Simulation summary

## La₄GeP₂ (Cmcm)
r2SCAN+rVV10 results
log moment slope with log volume: 1.30
hydrostatic bulk modulus: 59.6 GPa

## Ca₅V₃O₁₃ (P6₃/m)
DFT-r2SCAN results
log moment slope with log volume: -0.04
hydrostatic bulk modulus: 60.0 GPa

## SrLaAl (Cmcm)
DFT-r2SCAN results
log moment slope with log volume: 0.15
hydrostatic bulk modulus: 22.1 GPa

## Sc₈MgIr₂ (C2/m)
DFT-r2SCAN results
log moment slope with log volume: 1.51
hydrostatic bulk modulus: 63.2 GPa

## TiFeAs (P6̄2m)
DFT-r2SCAN results
log moment slope with log volume: 1.78
hydrostatic bulk modulus: 154 GPa

## Ba₄Bi₂N (I4/mmm)
r2SCAN+rVV10 results
log moment slope with log volume: -0.06
hydrostatic bulk modulus: 35.1 GPa

## CrPd₅Au₂ (I4/mmm)
DFT-r2SCAN results
log moment slope with log volume: 0.44
hydrostatic bulk modulus: 168 GPa

## Sc₂CrAl₃ (P6₃/mmc)
DFT-r2SCAN results
log moment slope with log volume: 0.70
hydrostatic bulk modulus: 93.6 GPa